Computed values

With HSE06 hybrid DFT, we obtain for triclinic Au8In2Bi (P-1) (biaxially strained by +1.6% in the (100) plane) a near-Fermi-level density of states (DOS, window half-width ≈ 0.4 eV) of 0.255 states/eV per atom.
Calculations on monoclinic Sn2Cu5S7 (C2) with r2SCAN meta-GGA yield a near-Fermi-level density of states (DOS, window half-width ≈ 0.4 eV) of 0.375 states/eV per atom.
Calculations on Ta2Pt2Se5Te3 (P3m1) with rVV10+SOC yield a near-Fermi-level density of states (DOS, window half-width ≈ 0.4 eV) of 0.489 states/eV per atom.
With MVS, we obtain for Mn4GaAl3 (Pmmm) (spins alternating (100) planes) a near-Fermi-level density of states (DOS, window half-width ≈ 0.4 eV) of 0.434 states/eV per atom and a largest atomic spin magnetic moment of 3.354 μB.
Calculations on orthorhombic HfCoSi (Pnma) (biaxially strained by -2.4% in the (001) plane) with BLYP yield a near-Fermi-level density of states (DOS, window half-width ≈ 0.4 eV) of 0.683 states/eV per atom.
With DFT (PBEsol), we obtain for orthorhombic Nb15Mo (Cmmm) a near-Fermi-level density of states (DOS, window half-width ≈ 0.4 eV) of 1.303 states/eV per atom.
With r2SCAN meta-GGA, we obtain for tetragonal Pd20AgAu3 (I4/mmm) a near-Fermi-level density of states (DOS, window half-width ≈ 0.4 eV) of 1.384 states/eV per atom.
With DFT (PBEsol), we obtain for orthorhombic MnFe14Si (Cmmm) (uniaxially strained by +0.75% along [100]) a near-Fermi-level density of states (DOS, window half-width ≈ 0.4 eV) of 1.018 states/eV per atom, a spin polarisation near the Fermi level of 27.12 %, a largest atomic spin magnetic moment of 2.254 μB, a strain energy of 0.312 meV atom⁻¹ and a uniaxial stress σ (positive in tension) of 1.276 GPa.